Calculated properties

Within PET-OMat-S (machine-learned potential), Cu2YBaGe2 [P-3m1, trigonal] is found to have a shear modulus (Hill average) of 33.89 GPa, a Young's modulus (Hill average) of 85.90 GPa, an elastic constant C11 of 127.1 GPa, an elastic constant C12 of 26.93 GPa, an elastic constant C13 of 43.64 GPa and an elastic constant C33 of 78.86 GPa.
Within PET-OMat-S (machine-learned potential), CuNiBa6 [P-31c, trigonal] is found to have a shear modulus (Hill average) of 6.67 GPa, a Young's modulus (Hill average) of 16.87 GPa, an elastic constant C11 of 21.04 GPa, an elastic constant C12 of 8.31 GPa, an elastic constant C13 of 6.41 GPa and an elastic constant C33 of 23.21 GPa.
Within PET-OMat-S (machine-learned potential), Mo8Hf [I4/mmm, tetragonal] is found to have a shear modulus (Hill average) of 96.74 GPa, a Young's modulus (Hill average) of 253.9 GPa, an elastic constant C11 of 381.3 GPa, an elastic constant C12 of 148.6 GPa, an elastic constant C13 of 143.4 GPa and an elastic constant C33 of 399.4 GPa.
Within GGA-PBEsol, HgCu2SiSTe3 [Cm, monoclinic] is found to have a shear modulus (Hill average) of 23.56 GPa, a Young's modulus (Hill average) of 62.39 GPa, a Poisson's ratio (Hill average) of 0.324, a longitudinal speed of sound in a polycrystal of 3.766 km/s, a transverse speed of sound in a polycrystal of 1.920 km/s and an elastic Debye temperature of 219.0 K.
Within PET-OMat-S (machine-learned potential), Al4Ni2RhIr [R-3m, rhombohedral] is found to have a shear modulus (Hill average) of 36.74 GPa, a Young's modulus (Hill average) of 103.2 GPa, an elastic constant C11 of 286.0 GPa, an elastic constant C12 of 142.3 GPa, an elastic constant C13 of 107.4 GPa and an elastic constant C33 of 322.4 GPa.
GaHgZnV [I4/mmm, tetragonal] was studied in PET-OMat-S (machine-learned potential), where its shear modulus (Hill average) equals 37.26 GPa, its Young's modulus (Hill average) equals 100.0 GPa, its highest zone-centre vibration of the computed cell equals 212.7 cm⁻¹, its energy relative to the Pmmm order equals 8.270 meV/atom, its Poisson's ratio (Hill average) equals 0.342 and its longitudinal speed of sound in a polycrystal equals 3.977 km/s.
Al6Co5Pt [Cmmm, orthorhombic] was studied in SevenNet-l3i5 (machine-learned potential), where its shear modulus (Hill average) equals 67.16 GPa, its Young's modulus (Hill average) equals 179.9 GPa, its Poisson's ratio (Hill average) equals 0.340, its longitudinal speed of sound in a polycrystal equals 6.097 km/s, its transverse speed of sound in a polycrystal equals 3.006 km/s and its elastic Debye temperature equals 437.3 K.
CuLi7 [Cmmm, orthorhombic] (constrained to the Ag7Cu lattice) was studied in PET-MAD-S 1.6 (machine-learned potential), where its shear modulus (Hill average) equals 10.41 GPa, its Young's modulus (Hill average) equals 26.76 GPa, its Poisson's ratio (Hill average) equals 0.286, its longitudinal speed of sound in a polycrystal equals 4.992 km/s, its transverse speed of sound in a polycrystal equals 2.734 km/s and its elastic Debye temperature equals 354.9 K.
InLuO3 [R3c, rhombohedral] was studied in MACE-MPA-0 (machine-learned potential), where its shear modulus (Hill average) equals 68.64 GPa, its Young's modulus (Hill average) equals 180.2 GPa, its elastic constant C11 equals 276.1 GPa, its elastic constant C12 equals 138.9 GPa, its elastic constant C13 equals 105.9 GPa and its elastic constant C33 equals 213.9 GPa.
Co4RhNi [P-6m2] was studied in GGA-PBEsol, where its shear modulus (Hill average) equals 116.9 GPa, its Young's modulus (Hill average) equals 301.8 GPa, its elastic constant C11 equals 414.4 GPa, its elastic constant C12 equals 175.7 GPa, its elastic constant C13 equals 135.9 GPa and its elastic constant C33 equals 444.4 GPa.
BaPbHgO2Cl2 [Cm] was studied in GGA-PBEsol, where its shear modulus (Hill average) equals 13.95 GPa, its Young's modulus (Hill average) equals 37.24 GPa, its Poisson's ratio (Hill average) equals 0.335, its longitudinal speed of sound in a polycrystal equals 2.884 km/s and its transverse speed of sound in a polycrystal equals 1.437 km/s.
Within SevenNet-0 (machine-learned potential), HfZr5N6 [P-62m] is found to have a shear modulus (Hill average) of 66.40 GPa, a Young's modulus (Hill average) of 178.8 GPa, an elastic constant C11 of 274.0 GPa, an elastic constant C12 of 154.0 GPa, an elastic constant C13 of 129.2 GPa and an elastic constant C33 of 391.1 GPa.
Within PET-OMat-S (machine-learned potential), Ni5Fe2Mn [Cmmm, orthorhombic] is found to have a shear modulus (Hill average) of 81.26 GPa, a Young's modulus (Hill average) of 208.5 GPa, a Poisson's ratio (Hill average) of 0.283, a longitudinal speed of sound in a polycrystal of 5.629 km/s, a transverse speed of sound in a polycrystal of 3.096 km/s and an elastic Debye temperature of 458.3 K.
Within PET-OMat-S (machine-learned potential), NiAs-type BiPt is found to have a shear modulus (Hill average) of 30.41 GPa, a Young's modulus (Hill average) of 83.35 GPa, an elastic constant C11 of 141.0 GPa, an elastic constant C12 of 89.79 GPa, an elastic constant C13 of 77.60 GPa and an elastic constant C33 of 198.5 GPa.
Within GGA-PBEsol, Sn3STe2 [Cm, monoclinic] is found to have a shear modulus (Hill average) of 27.53 GPa, a Young's modulus (Hill average) of 67.97 GPa, a Poisson's ratio (Hill average) of 0.234, a longitudinal speed of sound in a polycrystal of 3.559 km/s, a transverse speed of sound in a polycrystal of 2.096 km/s and an elastic Debye temperature of 226.6 K.
Pt6CoFe5 [Immm, orthorhombic] was studied in PET-OMat-S (machine-learned potential), where its shear modulus (Hill average) equals 86.63 GPa, its Young's modulus (Hill average) equals 225.6 GPa, its Poisson's ratio (Hill average) equals 0.302, its longitudinal speed of sound in a polycrystal equals 4.510 km/s, its transverse speed of sound in a polycrystal equals 2.402 km/s and its elastic Debye temperature equals 332.3 K.